Calculated properties

With rev-vdW-DF2, we obtain for the reaction Hdmpd* → dmpd* + H* on Ru(0001) (Hdmpd: 2,4-dimethyl-1,3-pentadiene, dmpd: 2,4-dimethylpentadienyl) a r(C···H) of the scissile bond in the transition structure of 1.54 Å, a magnitude of the imaginary vibrational wavenumber at the saddle point, slab kept rigid of 935 cm-1, a q_Bader(ads) at the TS of -0.52 e and a zero-point vibrational energy correction to the forward reaction barrier of -0.14 eV.